MoSn3S8 (R-3m), +2.4% biaxial strain in the (0001) plane
functional: r2SCAN
strain perpendicular to the (0001) plane: -1.010 %

Al2GaInO6 (R3), (0001) plane strained biaxially by +0.75%
functional: PBEsol
strain perpendicular to the (0001) plane: -0.509 %

Fe2GeMn (R-3m), (0001) plane strained biaxially by +1.5%
functional: PBE
remark: doubtful
strain perpendicular to the (0001) plane: -0.812 %

MgS6Se2Zn7 (P3m1), (0001) plane strained biaxially by -3%
functional: r2SCAN
strain perpendicular to the (0001) plane: 2.000 %

CN2NbW2 (P-6m2), (0001) plane strained biaxially by -1.6%
functional: PBEsol
strain perpendicular to the (0001) plane: 0.788 %

Ti3NbN4 (R-3m), +4.5% biaxial strain in the (0001) plane
functional: PBEsol
strain perpendicular to the (0001) plane: -3.622 %

Cd2AsCl (R3m), +2.4% biaxial strain in the (0001) plane
functional: PBEsol
strain perpendicular to the (0001) plane: -2.155 %

CoCuPt (P3m1), (0001) plane strained biaxially by +4.5%
functional: PBE
strain perpendicular to the (0001) plane: -3.243 %

rhombohedral bismuth iron oxide, (0001) plane strained biaxially by +1.5%
functional: r2SCAN
strain perpendicular to the (0001) plane: -0.927 %

MgZnO2 (P3m1), +2.4% biaxial strain in the (0001) plane
functional: PBE
strain perpendicular to the (0001) plane: -2.769 %

AlCo2Pb2 (P-3m1), (0001) plane strained biaxially by -1%
functional: LDA
strain perpendicular to the (0001) plane: 1.443 %

WMoS4 (P-6m2), -3% biaxial strain in the (0001) plane
functional: PBE+D3(BJ)
strain perpendicular to the (0001) plane: 1.033 %

AlGaO3 (R3c), (0001) plane strained biaxially by +1.2%
functional: LDA
strain perpendicular to the (0001) plane: -0.766 %

CoNi3Si8 (R-3m), +1% biaxial strain in the (0001) plane
functional: PBE
strain perpendicular to the (0001) plane: -0.626 %

Mg5O8Zn3 (R3m), (0001) plane strained biaxially by -2.25%
functional: PBEsol
strain perpendicular to the (0001) plane: 1.232 %

LiYPCl (R3m), +0.75% biaxial strain in the (0001) plane
functional: PBE+D3(BJ)
strain perpendicular to the (0001) plane: -0.484 %

SnGeSi12 (R3m), +0.75% biaxial strain in the (0001) plane
functional: PBEsol
strain perpendicular to the (0001) plane: -0.355 %

AsSbSiZn (R3m), (0001) plane strained biaxially by +1%
functional: PBE
strain perpendicular to the (0001) plane: -0.577 %

Ge5Si3 (P3m1), (0001) plane strained biaxially by +1%
functional: PBE
strain perpendicular to the (0001) plane: -0.302 %

yttrium monoaluminate (R-3c), (0001) plane strained biaxially by +1.5%
functional: PBE
strain perpendicular to the (0001) plane: -0.698 %

La3Ag3Si2Ge (P-6), -1% biaxial strain in the (0001) plane
functional: r2SCAN
strain perpendicular to the (0001) plane: 0.795 %

Cd3Zn3S4Se2 (P3m1), -2% biaxial strain in the (0001) plane
functional: PBE
strain perpendicular to the (0001) plane: 1.390 %

Ge2Si3Sn (P3m1), (0001) plane strained biaxially by +1%
functional: r2SCAN
strain perpendicular to the (0001) plane: -0.377 %

CdN2Si (R3m), (0001) plane strained biaxially by +0.5%
functional: PBEsol
strain perpendicular to the (0001) plane: -0.263 %

C2NbV (P-6m2), (0001) plane strained biaxially by -1.5%
functional: PBE
strain perpendicular to the (0001) plane: 0.568 %

ClHNa2 (R-3m), (0001) plane strained biaxially by -2.4%
functional: PBEsol
strain perpendicular to the (0001) plane: 1.392 %

In4PSb3 (P3m1), (0001) plane strained biaxially by +0.8%
functional: PBEsol
strain perpendicular to the (0001) plane: -0.443 %

Cl6LaPr (P-6), (0001) plane strained biaxially by +1.6%
functional: PBEsol
strain perpendicular to the (0001) plane: -1.341 %

Cd2I3Cl (R-3m), -0.8% biaxial strain in the (0001) plane
functional: PBE+D3(BJ)
strain perpendicular to the (0001) plane: 0.618 %

Ge2N4Si (R3m), (0001) plane strained biaxially by +0.75%
functional: PBE
strain perpendicular to the (0001) plane: -0.198 %

Hf5C2N3 (R-3m), -3% biaxial strain in the (0001) plane
functional: PBE
strain perpendicular to the (0001) plane: 1.974 %

CoNi4Si10 (R-3m), (0001) plane strained biaxially by -1.2%
functional: LDA
strain perpendicular to the (0001) plane: 0.819 %